DFT results

With r2SCAN with HSE06 band edges, we obtain for K_Ba in BaAl2O7B2 in R32 (remark: further charges may be stable) a no-phonon line energy for electron trapping by the defect in charge state 0 of 4.86 eV, a structural relaxation energy after a defect of charge 0 captures an electron of 1.19 eV, a mean phonon energy Eph for capture of an electron by the 0 charge state of 93 meV, a S (Huang–Rhys, lower bound) for e⁻ capture at q = 0 of 12.7, a classical electron capture barrier for charge state 0 of 2.84 eV and a free-to-bound emission peak (radiative electron capture, initial q = 0) of 3.67 eV.
With r2SCAN+rVV10, we obtain for BeCdSn2As4 in I-42m an energy above the hull (EAH) of 10 meV atom⁻¹, a cohesive energy Ec of 3.26 eV/atom, a crystallographic density Dx of 5.53 g/cm³ and a ΔEf with SOC of -0.206 eV/atom.